Calculations on tetragonal (P42/nmc) ZrO2 with Al on 6.25% of the cation sites and compensating vacancies on 1.56% of the O sites (clamped to the polar phase's (111) plane at -2% biaxial strain, in its own lowest orientation, one quasi-random Zr30Al2O63 cell) with r2SCAN+rVV10 (remark: this method missed its lab check) yield a mean static permittivity (at fixed strain) of 47.0, a static permittivity normal to the film (at fixed strain, with its fourfold axis at about 55° to the film's normal) of 64.9, a lowest principal static permittivity (at fixed strain) of 19.2, a middle principal static permittivity (at fixed strain) of 37.5 and a highest principal static permittivity (at fixed strain) of 84.4.
Calculations on the gas-phase dissociative ionization e⁻ + MeNHNH2 → CH3NHNH + H⁺ + 2 e⁻ (parent molecule: methylhydrazine) with r2SCAN-D4//ωB97X-D3(BJ) yield a thermochemical threshold energy at 0 K of 16.79 eV.
With HSE06 ΔSCF on r2SCAN geometries, we obtain for the vacancy–H complex (V_P–Hᵢ) in zinc-blende indium monophosphide (space group #216) (charge 0, atom: In with 3 P at 2.59 to 2.72 Å and 1 In at 3.07 Å, 2.2 Å from the defect) (remark: such values missed their lab check, which had only other elements; one k-point can split like atoms by about 0.3 eV) a core-level In 3d binding-energy shift (relative to the perfect crystal) of -0.15 eV.
With PBE0-D3(BJ)/SMD//B3LYP-D4, we obtain for the aqueous oxidation of the Si-Si bond of Si(SiH3)2(OH)-SiH3 (a cluster model of silicon) by H2O2 (2 further explicit waters, etchant at 1 mol/L, multistep oxidation) (remark: this method missed its lab check; in ωB97M-V/SMD it lies below a neighboring minimum, so is no barrier from that side) a Gibbs energy of the first transition state relative to the separated reactants (Si-O forms and 2 H transfers, 25 °C) of 83.2 kJ/mol.
With PBE0-D3(BJ)//ωB97X-D3(BJ), we obtain for gaseous ZrPhCl3 (name: trichloro(phenyl)zirconium) (remark: not checked against measurements) a vertical ionization energy of 9.39 eV, an adiabatic ionization energy of 8.77 eV, a vertical electron affinity of 1.13 eV, an adiabatic electron affinity of 1.41 eV and an anion vertical detachment energy of 1.85 eV.
Calculations on one He atom in hydrogenated amorphous silicon carbide (SiC:H) with 42% H (modelled as Si40C44H60) (at one cell's lowest site, centred 2.89 Å from the nearest atom of the undisturbed glass, closest contact He to H 2.89 Å) with r2SCAN on r2SCAN+rVV10 geometries (remark: not checked against measurements; the glass is a bond-switching model) yield a solution energy (from the free gas, negative if bound) of 0.00 eV.
With RPBE, we obtain for regular silicon-silicon bond near the interface of SiO₂ on Si(001) (0.2 Å into the amorphous SiO2 from interface 2, total charge 0, reaction: Si-Si + H2O → Si-OH + H-Si) (remark: one path at one site in one model; the bonds that change differ from those named; an end point may not be fully relaxed; not checked against measurements) a forward barrier of 2.36 eV, a reverse barrier of 1.68 eV and a reaction energy (final less initial state) of 0.68 eV.
Calculations on an Ag atom occupying a Hf lattice site (Ag_Hf) in hafnium dioxide (space group #29) with r2SCAN with HSE06 band edges (remark: less sure for a partly filled d or f shell; the carriers may be the host's own; a charge may not be stable; the host's gap may be too narrow) yield a transition level above valence band (+1/0) of 0.72 eV and a transition level below conduction band (+1/0) of 5.37 eV.
With r²SCAN, we obtain for a freestanding (001) thin film (t = 0.5 nm) of titanium monosilicide (space group #62) ([010] transport at 300 K projected on atom-centered spheres, slab of 8 atomic layers, each face cut at a mixed Si–Ti layer 1.13 Å above the next such layer) a share of the ballistic conductance (layer 1 from the top, Ti) of 24.3 %, a share of the ballistic conductance (layer 2 from the top, Si) of 1.8 %, a share of the ballistic conductance (layer 3 from the top, Si) of 1.9 % and a share of the ballistic conductance (layer 4 from the top, Ti) of 22.0 %.
With r²SCAN, we obtain for a W atom occupying a Sn lattice site (W_Sn) in tetragonal rutile tin(IV) oxide (charge +2, atom: Sn with 6 O at 2.03 to 2.18 Å, 3.2 Å from the defect) a Bader charge of Sn (ground state) of 2.57 e and a change in the Bader charge of Sn (from the perfect crystal) of -0.01 e.
Calculations on ScNiB₄ (space group #55) (r2SCAN-optimized geometry with lattice parameters c < a < b) with GGA-PBEsol yield a product ρλ of resistivity and mean free path (constant mean free path, along a) of 17.7 ×10⁻¹⁶ Ω m², a product ρλ of resistivity and mean free path (constant mean free path, along b) of 30.0 ×10⁻¹⁶ Ω m², a product ρλ of resistivity and mean free path (constant mean free path, along c) of 11.1 ×10⁻¹⁶ Ω m² and a product ρλ of resistivity and mean free path (constant mean free path, from the conductivity's mean over directions) of 16.7 ×10⁻¹⁶ Ω m².
Calculations on single Mo atom on freestanding 1H-phase MoSe₂ monolayer with both Se atoms removed from each of two neighbouring columns (at the saddle point for penetration through the sheet) with r2SCAN+rVV10 (remark: the spin state depends on the k-mesh) yield a Hirshfeld moment of Mo of 0.29 μB and a net spin moment of 0 μB.